| formula | case | method | remark | H–H bond length in the adsorbate [angstrom] |
|---|---|---|---|---|
| H2 adsorbed on Al-terminated Al3Ta(110) precovered with 6.5 I per nm² | 1.4 nm² surface supercell | rev-vdW-DF2 | the layer has a lower arrangement that the search missed | 0.75 |
| H2 on MeCp-covered Ir(211) (MeCp coverage 2.2 nm⁻²) | 1.82 nm² surface supercell | rev-vdW-DF2 | it may split as it lands | 0.76 |